DFT results

With DFT-r2SCAN, we obtain for Cs2BeSi in Cmcm a directionally averaged hole effective mass (harmonic mean) of 0.494 m0. Calculations on Li<sub>7</sub>TaO<sub>6</sub> in R3 ((10-10) biaxial strain, ε<sub>∥</sub> = +1%, ε<sub>⊥</sub> = 0) with r²SCAN-L yield a directionally averaged hole effective mass (harmonic mean) of 1.287 m0. With DFT-r2SCAN, we obtain for Sc<sub>3</sub>YSe<sub>3</sub>S<sub>3</sub> in R3 a directionally averaged hole effective mass (harmonic mean) of 0.554 m0. Calculations on InGaAl4Bi2Sb4 in #8 with DFT-r2SCAN yield a directionally averaged hole effective mass (harmonic mean) of 0.083 m0. Calculations on S<sub>2</sub>As<sub>2</sub>O<sub>9</sub> in P2<sub>1</sub>/c (external pressure of 2 GPa) with LMBJ yield a directionally averaged hole effective mass (harmonic mean) of 2.406 m0. With rVV10, we obtain for C<sub>7</sub>H<sub>5</sub>IO<sub>2</sub> in P2<sub>1</sub> a directionally averaged hole effective mass (harmonic mean) of 1.729 m0. With DFT (LDA), we obtain for NaHgS in C2/m a directionally averaged hole effective mass (harmonic mean) of 0.732 m0. Calculations on Sr<sub>2</sub>MgH<sub>6</sub> in P-3m1 with mBEEF (remark: doubtful) yield a directionally averaged hole effective mass (harmonic mean) of 0.971 m0.